Computed values

r2SCAN predicts that the (001) surface of Ni7PdSi8 (P-1) (no spin) has a work function of 4.79 eV.